DFT results

Compound	Case	Method	Remark	Result
a-HfO2 (6.7 OH/nm²)	reaction Hf(NEtMe)4 → HfC12H32N4(H)* (in which the surface's O-H bond parts, with what it took from the surface in brackets; Hf(NEtMe)4 = tetrakis(ethylmethylamido)hafnium) at a full inhibitor layer of (dimethylamino)trimethylsilane (bound by SiMe3(NMe2) + H* → SiC3H9* + C2H7N; 2.5 per nm²), 1.19 nm² supercell, gas pressure 10 Pa	transition-state theory on HSE06-D3(BJ)//r2SCAN+rVV10	not checked against measurements; an unconfirmed saddle; one patch of a glass that a learned potential made; with estimated vibrations	Arrhenius activation energy of the reaction from the adsorbed state at 250 °C 0.68 eV; log10(k/s⁻¹) from the adsorbed state at 250 °C 6.0; base-10 logarithm of the per-site forward rate in s⁻¹ at 250 °C, assuming no reverse reaction -1.3
wurtzite AlN with B on 16.7% of the cation sites	(0001) film at -1% biaxial strain, one quasi-random Al40B8N48 cell	r2SCAN+rVV10	-	effective coordination number of Al 4.0; average first-shell bond length of Al 1.867 Å; effective coordination number of B 3.9; average first-shell bond length of B 1.639 Å; effective coordination number of N 3.7; average first-shell bond length of N 1.804 Å
gas-phase dissociative electron attachment e⁻ + Al(acac)2 → Al(acac)⁻ + acac	acac: acetylacetonato	PBE0-D3(BJ)//ωB97X-D3(BJ)	not checked against measurements	reaction threshold energy from thermochemistry at 0 K 4.04 eV
α-cristobalite SiO2(101) with 4.9 Si-CH3 per nm²	surface O atom (bonded to 2 Si, and to Al of the adsorbate; 1.5 Å below the adsorbate-free surface's top heavy atom) beside intact adsorbed AlMe2Cl, coverage 0.61 per nm²	PBEsol ΔSCF on r2SCAN+rVV10 geometries	its lab check passed, but had no case like this	O 1s core ionization energy (relative to the vacuum level of the surface with no adsorbate, calibrated using one experimental peak) 537.78 eV; O 1s CLS relative to the substrate component 0.98 eV
isolated neutral Zn–Kr diatomic system	state: lowest found, energy reference: free atoms	scalar-relativistic ωB97M-V	not checked against measurements	interaction energy at a separation of 0.6 Å 977.8 eV; interaction energy at a separation of 0.7 Å 558.2 eV; interaction energy at a separation of 0.8 Å 318.2 eV; interaction energy at a separation of 0.9 Å 191.0 eV; interaction energy at a separation of 1 Å 120.3 eV; interaction energy at a separation of 1.1 Å 78.46 eV
InGaZnO4 in the amorphous state	one He atom, one cell's bottleneck, ring composition 3 Ga, 2 In, 1 Zn, 6 O, center 1.22 Å from the nearest unperturbed host atom, shortest guest–host distance 2.02 Å (He–O)	rev-vdW-DF2 on r2SCAN+rVV10 geometries	not checked against measurements; a learned potential made the glass; bonds of the glass change	percolation barrier for permeation through the glass, measured from the free gas 1.75 eV; diffusion barrier (highest point on the lowest-barrier path through the glass, relative to the lowest-energy site) 1.62 eV
Ti(NH)I2* → TiI2* + NH* on N/Ti-terminated TiN(100)	-	rev-vdW-DF2	the saddle has no imaginary mode on a rigid slab	Ti-N bond length in the transition state (breaking bond) 3.63 Å; q_Bader(ads) at the TS -0.71 e; ΔE_ZPE‡ for the forward reaction -0.02 eV
dissociative electron attachment to gas-phase SiCl2(OSiH3) yielding Cl⁻ and SiCl(OSiH3)	-	B2GP-PLYP-D3(BJ)//ωB97X-D3(BJ)	not checked against measurements	reaction threshold energy from thermochemistry at 0 K -0.74 eV